Q: What does r2SCAN+U+rVV10 give for Bi2VO4 (P2/m)?
A: The crystallographic density Dx is 7.23 g/cc, the formation energy ΔEcp relative to the most competing phases is 65 meV/atom and the N(EF) is 0.08 per eV per atom.

Q: What does HSE06 give for monoclinic MnGa(AsO4)2 (C2/c)?
A: The calculated min. direct gap is 4.51 eV, the crystallographic density Dx is 3.54 g/cc and the formation energy ΔEcp relative to the most competing phases is 28 meV/atom.